Calculated properties

At the DFT-r2SCAN level, Cr8Re (I4/mmm, no. 139) shows a formation energy per atom of 0.04 eV atom⁻¹.
At the r2SCAN+rVV10 level, TaNbSe3 (P21/m, no. 11) shows a formation energy per atom of -0.95 eV atom⁻¹.
According to DFT-r2SCAN, potassium zirconate (Pnma, no. 62) has a formation energy per atom of -2.69 eV atom⁻¹.
At the DFT-r2SCAN level, KCuHfS3 (Cmcm, no. 63) shows a formation energy per atom of -1.48 eV atom⁻¹.
At the DFT-HSE06 level, NaScSnO4 (Pmc21) shows a formation energy per atom of -2.44 eV atom⁻¹.
At the revTPSS level, TaW3 (Fm-3m, no. 225) shows a formation energy per atom of -0.09 eV atom⁻¹.
According to r2SCANh, Li3B3As2O9 (P21/c) has a formation energy per atom of -2.04 eV atom⁻¹.
According to DFT-HSE06, Tl2Cu2SnTe4 (Fmm2, no. 42) has a formation energy per atom of -0.28 eV atom⁻¹.
According to r2SCAN+U, CuNbO3 (C2/m, no. 12) has a formation energy per atom of -2.25 eV atom⁻¹.
According to optB86b-vdW, CdSbP (P3m1, no. 156) has a formation energy per atom of 0.10 eV atom⁻¹.
According to rev-vdW-DF2, Bi4AsTe7 (P-3m1) has a formation energy per atom of -0.14 eV atom⁻¹.
At the DFT-r2SCAN level, Zr4C3N (R-3m, no. 166) shows a formation energy per atom of -1.28 eV atom⁻¹.
According to DFT-r2SCAN, chalcopyrite BeSiP2 has a formation energy per atom of -0.45 eV atom⁻¹.
At the DFT-r2SCAN level, Mo3Si4 (I4/mmm, no. 139) shows a formation energy per atom of -0.41 eV atom⁻¹.
At the DFT-r2SCAN level, BaNdAlO4 (I4mm) shows a formation energy per atom of -3.30 eV atom⁻¹.
At the DFT-r2SCAN level, CrAl3 (I4/mmm, no. 139) shows a formation energy per atom of -0.20 eV atom⁻¹. In the lab, CrAl3 (phase not stated) shows a formation enthalpy of -12 kcal/mol, or -0.13 eV/atom (298 K).